First-principles data

Mg-Y-Sn compound Mg<sub>3</sub>Y<sub>4</sub>Sn (space group R-3m) / LDA / density of electronic states g(E) within roughly 0.4 eV on either side of the Fermi level 0.839 states/eV per atom